First-principles data

formula; symmetry; method; volume [Å^3/atom]
B2CoNi; P4/mmm, tetragonal; MACE-MPA-0 (machine-learned potential); 7.7